At the HSE06 ΔSCF on r²SCAN+rVV10 geometries level, a surface Hf atom (bonded to 6 O, and to Br of the adsorbate; 1.9 Å below the adsorbate-free surface's top heavy atom) beside intact adsorbed HBr on hydroxylated monoclinic HfO2(-111), with 2.3 terminal OH and 2.3 bridging OH per nm² (coverage 0.76 per nm²) (remark: its lab check passed, but had no case like this; its calibration, in a metal, may not carry over; at best metastable, as a reacted form is lower; less sure for a transition metal in a compound) shows a Hf 4f7/2 binding energy (referenced to the vacuum level of the adsorbate-free surface, calibrated to one measured line) of 21.53 eV.